Simulation summary

According to BEEF-vdW, FeIr2Rh (I-4m2, no. 119) has a density of states within about 0.2 eV of the Fermi level of 0.980 states/eV per atom, a mean Fermi velocity of 3.483 10⁵ m/s, a spin polarisation near the Fermi level of 6.54 % and a largest spin moment on one atom of 2.807 μB.

According to DFT-HSE06, the V(Se)^0 defect (site 1 of 3) in a sheet of PtSe6Ta2 (27-atom supercell, referenced to the pure elements) (remark: doubtful: it includes the strain energy of another functional's geometry) has a formation energy of 2.87 eV.

According to r2SCAN+D3(BJ), a neutral B vacancy (site 1 of 5) in Al3B5N5P3 (Cm) (32-atom cell, from the pure elements) (remark: doubtful: the cell, or its vacuum, may be too small for this result) has a formation energy of 4.01 eV.

According to DFT-PBEsol, the (101) surface of Mg2Pt (I4/mcm) (18.9 Å film) has a work function of 3.90 eV.

According to TPSS, FrI2K (R-3m, no. 166) (remark: doubtful: it includes the strain energy of another functional's geometry) has a formation energy of -1.61 eV/atom.

According to DFT-HSE06, a neutral As vacancy (site 3 of 4) in In2PAs (P3m1) (48-atom cell) has a theoretical gap between filled and empty levels of 0.000 eV and a largest spin moment on one atom of 0.075 μB.

According to rMS-RPBEl, AgAu2Cd2MgY3 (Amm2, no. 38) has a volume of 22.9 Å³/atom.

According to r2SCAN+rVV10, the Te(I) defect in I6Na2Tc (R-3, no. 148) (substitution level 1/24) has a substitution energy of 0.88 eV.

At the r2SCAN+D3(BJ) level, a neutral S vacancy (site 1 of 4) in Hf4TiS4Se6 (P3m1) (45-atom cell, from the pure elements) shows a formation energy of 4.63 eV.

At the DFT-HSE06 level, caesium borohydride (CsBH4) (F-43m, no. 216) shows a volume of 16.8 Å³/atom.

At the MACE-MPA-0+D3(BJ) (machine-learned potential) level, Cu3SSe3V (R3m, no. 160) shows a transverse speed of sound in a polycrystal of 2.255 km/s and an elastic Debye temperature of 273.5 K.

At the TM level, a BaFGaSb(100) slab (P4/nmm, no. 129) (4.8 Å thick film) shows a theoretical band gap of 0.00 eV.

At the r2SCAN+rVV10 level, Pd4Au3In2 (C2/m) (remark: doubtful: it includes the strain energy of another functional's geometry) shows a formation energy of -0.39 eV/atom.

According to DFT-HSE06, the V(Pd)^0 defect (6-fold site) in As2Pd7Te2Zn (I4/mmm, no. 139) (24-atom supercell, referenced to the pure elements) (remark: doubtful: it includes the strain energy of another functional's geometry) has a formation energy of 2.19 eV.

At the DFT-PBEsol level, As3La4PPd2Pt2 (Imm2, no. 44) shows a volume of 21.5 Å³/atom.

According to DFT (LDA), a CaO8Ti2W(110) slab (C2/m, no. 12) (14.1 Å thick film) has an electron affinity of 5.83 eV.

At the mTASK level, an isolated sheet of PtS6SnTi (R3, no. 146) (layer count 2) (remark: doubtful: the cells may differ in a second way, such as a distortion that only some of them made, so their differences needn't come from the stated change) shows a theoretical smallest direct gap of 1.818 eV.

At the HSE12s level, the In(Zn) defect in a sheet of SSeSnZn (substitution level 1/9) (remark: doubtful: the k-mesh, or the interpolation on it, may be too coarse) shows a theoretical widest gap near the Fermi level of 1.449 eV, a net spin moment of the cell of 1 μB and a largest spin moment on one atom of 0.159 μB.

At the DFT-HSE06 level, Al2Bi8InPbSr4 (Pmm2, no. 25) (remark: doubtful: it includes the strain energy of another functional's geometry) shows a formation energy of -0.39 eV/atom.

At the DFT-r2SCAN level, β-copper(II) pyrovanadate (C2/c, no. 15) (remark: not the ground state) shows a mean distance from Cu to its 4 nearest neighbours of 1.930 Å.

According to BEEF-vdW, the N(O) defect (site 2 of 5) in O12TaTi5 (C2/m, no. 12) (substitution level 1/24) (remark: doubtful: it includes the strain energy of another functional's geometry) has a substitution energy of 3.10 eV.

At the DFT-PBEsol level, AgAuLa4Li2O4Se4 (I-42m, no. 121) shows a formation energy of -2.26 eV/atom.

According to DFT (LDA), a CaMgP(100) slab (I4/mmm, no. 139) (4.1 Å thick film) has a surface energy of 0.92 J/m2.

According to DFT-r2SCAN, a Br2Cl4Cs2Hf(100) slab (C2/m, no. 12) (19.1 Å thick film) has an ionization energy of 6.35 eV.